First-principles data

r²SCAN predicts that Cu5LiP2S8 (Pm) has an electronic permittivity by r2SCAN of 7.71. r²SCAN gives Ba3Sc2O6 (I4/mmm) an electronic permittivity by r2SCAN of 3.99. r²SCAN gives olivine-type Ca2SiS4 an electronic permittivity by r2SCAN of 4.08. r²SCAN predicts that CaYGaGeO6 (P21) has an electronic permittivity by r2SCAN of 4.06. r²SCAN gives La3GaOS5 (Pnma) an electronic permittivity by r2SCAN of 6.42. r²SCAN predicts that chalcopyrite InAgS2 has an electronic permittivity by r2SCAN of 6.64. r²SCAN predicts that LaP3O9 (C2221) has an electronic permittivity by r2SCAN of 2.65. r²SCAN gives AlScHgSiO6 (C2) an electronic permittivity by r2SCAN of 3.68. r²SCAN gives CuGeB6 (Cmce) an electronic permittivity by r2SCAN of 11.04. r²SCAN predicts that SnSr4Se2S3 (R-3m) has an electronic permittivity by r2SCAN of 5.71. r²SCAN gives Al12Cd4BaSe9S12 (Cmm2) an electronic permittivity by r2SCAN of 5.46. r²SCAN gives ZrPbO3 (Pnma) an electronic permittivity by r2SCAN of 5.93. Experiment gives ZrPbO3 (Pbam) an electronic permittivity of 4.8.